Calculated properties

Calculations on LiAlSi [F-43m] (at 5 GPa) with r2SCAN yield a cell length a of 5.780 Å, a ρ of 2.133 g/cm³, a mean NN distance of 2.503 Å, a smallest first-neighbour distance of silicon of 2.503 Å, a longest center-to-vertex distance in the Si coordination polyhedron of 2.503 Å and a volumetric strain of -6.453 %. When LiAlSi (MgAgAs type, F-43m) at ambient pressure is measured, a = 5.922 Å.
Calculations on rock salt TaC [No. 225] (at 2.5 GPa) with PBEsol yield a cell length a of 4.429 Å, a ρ of 14.76 g/cm³, a mean NN distance of 2.214 Å, a smallest first-neighbour distance of tantalum of 2.214 Å, a longest center-to-vertex distance in the Ta coordination polyhedron of 2.214 Å and a volumetric strain of -0.712 %. Experiment gives TaC (NaCl type, Fm-3m) at ambient pressure a density of 14.5 g/cm³ (X-ray density). Experiment gives TaC (fcc, Fm-3m) at ambient pressure a = 4.46 Å.
Calculations on alpha-Ti [P63/mmc] with PBEsol yield a cell length a of 2.897 Å, a unit cell dimension c of 4.577 Å, a ρ of 4.779 g/cm³ and a mean NN distance of 2.835 Å. When it is measured, a = 2.95, c = 4.68 Å (cph) and the density is 4.5 g/cm³ (wire).
Calculations on tetragonal ZrCo2Si2 [No. 139] with PBEsol yield a cell length a of 3.705 Å, a unit cell dimension c of 9.584 Å, a ρ of 6.698 g/cm³ and a mean NN distance of 2.350 Å.